Q: What does a mean-field microkinetic model on optB88-vdW//rev-vdW-DF2 (worse than guessing on published processes) give for thermal NiSi₂ ALD on Si-terminated NiSi₂(111) with the β-diketonate precursor Ni(acac)2 pulsed before the co-reactant SiH₄ (doses: 10 Pa for 2 s then 100 Pa for 10 s, with 5 s purges, acac: acetylacetonate) (remark: this model missed its lab check; the model has no sink for the precursor's carbon, so any that stays limits growth; saturation is unsure, as dense layers rebuild the surface; no growth of NiSi2, with solid SiO2 favoured; that may be false, as this functional puts deposition too far uphill; not yet steady)?
A: The net Ni growth per cycle (100 °C) is 0.015 atoms/nm², the net Si growth per cycle (100 °C) is 0.00 atoms/nm², the net Ni growth per cycle (300 °C) is 0.00 atoms/nm² and the net Si growth per cycle (300 °C) is 0.00 atoms/nm².

Task: estimate the a mean-field microkinetic model on rev-vdW-DF2 (worse than guessing on published processes) result for thermal ALD of NiSi on Ni/Si-terminated NiSi(111) from Ni(iPr-amd)2, then SiH4 (doses: 10 Pa for 2 s then 100 Pa for 10 s, with 5 s purges, iPr-amd: N,N'-diisopropylacetamidinate) (remark: this model missed its lab check; growth from the precursor alone may be false; the precursor already loosens a ligand as it lands; the model has no sink for the precursor's carbon, so any that stays limits growth; no growth of NiSi, with solid SiC favoured; that may be false, as this functional puts deposition too far uphill; not yet steady).
Answer: net Ni growth per cycle (100 °C) 0.0063 atoms/nm², net Si growth per cycle (100 °C) 0.013 atoms/nm², net Ni growth per cycle (300 °C) 0.00 atoms/nm² and net Si growth per cycle (300 °C) 0.0059 atoms/nm²

Task: estimate the a mean-field microkinetic model on RPBE//rev-vdW-DF2 (worse than guessing on published processes) result for the Ni₂Si thermal ALD recipe (first pulse: NiCl₂, second pulse: Si₃H₈, substrate: Ni-terminated δ-Ni₂Si(100), axis convention: b < a < c) (doses: 10 Pa for 2 s then 100 Pa for 10 s, with 5 s purges) (remark: this model missed its lab check; growth from the precursor alone may be false; some by-products' volatility is assumed; saturation is unsure, as dense layers rebuild the surface; self-limited growth, off the film's composition; the amount may depend on the film's assumed reach).
Answer: net Ni growth per cycle (100 °C) 22 atoms/nm², net Si growth per cycle (100 °C) 44 atoms/nm², net Ni growth per cycle (200 °C) 25 atoms/nm², net Si growth per cycle (200 °C) 50 atoms/nm², net Ni growth per cycle (300 °C) 29 atoms/nm² and net Si growth per cycle (300 °C) 58 atoms/nm²